VMoSe3Te (P3m1) by r2SCAN+rVV10+SOC -> net moment 0.2 μB/atom
CuSiO3 (Pmma) by r2SCAN+rVV10 (remark: not the ground state) -> net moment 0.2 μB/atom
DyIrSi3 (I4mm) by PBEsol+SOC -> net moment 0.9 μB/atom
Ba2CuNiO4 (C2/m), -3% biaxial strain in the (001) plane, other dimensions held by SCAN0 -> net moment 0.1 μB/atom
CaMnCr4Se8 (F-43m), +1% [111] uniaxial strain by r2SCAN+rVV10 -> net moment 1.2 μB/atom
Sr3NiO4 (R-3c) by RS-DDH -> net moment 0.2 μB/atom
TiAgAu (I4mm), at the lattice parameters of TiPtAu by WC -> net moment 0.1 μB/atom
L12 Fe3Ga (Pm-3m), shear strain of +4.5% between the [001] and [110] directions by vdW-DF-cx -> net moment 1.7 μB/atom
Mn5Fe3 (R32) by PBEsol+SOC -> net moment 1.3 μB/atom
IrPd5As (P4/mmm) by LDA+SOC -> net moment 0.0 μB/atom
RbFeSe2 (C2/c), +0.8% biaxial strain in the (010) plane by DFT-HSE06 -> net moment 0.0 μB/atom
MgMnP (P4/nmm) by WC -> net moment 0.7 μB/atom
MgCu2VTe4 (I-42m) by DFT-HSE06 -> net moment 0.1 μB/atom
VCo2 (Immm) by PBEsol+SOC -> net moment 0.4 μB/atom
defect chalcopyrite MnGa2S4, (001) biaxial strain, ε = -3% by rVV10+U -> net moment 0.7 μB/atom
LiFeTi2O6 (R3) by PBEsol+SOC (remark: not the ground state) -> net moment 0.5 μB/atom
CrNi5 (Cmmm) by DFT-PBEsol -> net moment 0.2 μB/atom
InCrO2 (R-3m) by DFT-PBEsol -> net moment 0.7 μB/atom
MnPt5 (Cmmm) by MS-B86bl -> net moment 0.8 μB/atom
MgMnPt2 (Pmmm), P = 3 GPa by TASK -> net moment 0.0 μB/atom
Sr2Pd2Mn2Si3Ge (C2) by DFT-r2SCAN -> net moment 0.7 μB/atom
MoCo2NiAl2 (I4mm) by HSE12 (remark: doubtful: it relaxed to a cell whose proportions differ from the given one's by over 8%) -> net moment 0.6 μB/atom
Sr2Fe3O5 (Cmmm), at the lattice parameters of Sr2Cu3O5 by BEEF-vdW -> net moment 1.0 μB/atom
CrAl2ScN (P4/mmm), at the lattice parameters of CrFe2ScN by DFT (LDA) -> net moment 0.0 μB/atom